Calculated properties

With r²SCAN, we obtain for NaBiGeO4 [Pnma] an abs(CQ) for Bi of 144 MHz, a highest-frequency Bi NQR line of 23.3 MHz, a principal component of the electric field gradient at the germanium site of 6.99 ×10²¹ V/m², an electric field gradient asymmetry η at the germanium nucleus of 0.87, an abs(CQ) for Ge of 33.1 MHz and a highest-frequency Ge NQR line of 5.17 MHz.